DFT results

r2SCAN gives tantalum replacing cadmium in cubic CdTe (charge +3, atom: Cd with 4 Te at 2.80 to 3.10 Å, 4.8 Å from the defect) a ground-state Bader charge of Cd of 0.60 e and a Δq_Bader(Cd) relative to the pristine bulk of 0.00 e.